BaCuCrTe₃ [P2₁/m, #11]; r2SCAN+rVV10; electron density-of-states effective mass: 1.7 m₀; NC (300 K): 5.4e+19 per cm³; spacing of the two lowest conduction bands in the spin channel of the CBM: 0.01 eV; hole mass: 0.53 m₀; density of states effective mass of holes: 0.99 m₀; effective density of states at the valence band edge at 300 K: 2.5e+19 per cm³
alpha-Mg₂C₃; DFT-r2SCAN; electron density-of-states effective mass: 0.92 m₀; NC (300 K): 2.2e+19 per cm³; energy offset of the second conduction band from the first: 0.00 eV; hole mass: 1.2 m₀; density of states effective mass of holes: 2.9 m₀; effective density of states at the valence band edge at 300 K: 1.2e+20 per cm³
Cs₃TbEr₂S₆ [C2/m, #12]; r2SCAN+rVV10; electron density-of-states effective mass: 1.1 m₀; NC (300 K): 3e+19 per cm³; energy offset of the second conduction band from the first: 0.60 eV; hole mass: 0.97 m₀; density of states effective mass of holes: 1.9 m₀; effective density of states at the valence band edge at 300 K: 6.4e+19 per cm³
CuCdZnF6 [P-31c]; DFT-r2SCAN; electron density-of-states effective mass: 18 m₀; NC (300 K): 1.9e+21 per cm³; spacing of the two lowest conduction bands in the spin channel of the CBM: 1.22 eV; hole mass: 24 m₀; density of states effective mass of holes: 15 m₀; effective density of states at the valence band edge at 300 K: 1.4e+21 per cm³